Computed values

1. tetragonal Na₃MoO₄Cl (P4/nmm, #129), based on the r2SCAN crystal structure: HISS calculated band gap 6.60 eV
2. Cs2In2(Te4O10)(TeO3)2 (P-1): BLYP formation energy -1.25 eV/atom